DFT results

Sr2NiSeO6 (I4/m) by SevenNet-0+D3(BJ) (machine-learned potential) (remark: not the ground state) → volume 12 Å³ per atom
tetragonal PbPt$_5$P (P4/mmm), under biaxial strain of -2.4% in the (110) plane by SG4 → volume 16 Å³ per atom
Sr2MgNbO6 (C2/m) by DFT (PBEsol) → volume 13 Å³ per atom
Ta2V2CrRh (P2/m) by r²SCAN+rVV10 → volume 15 Å³ per atom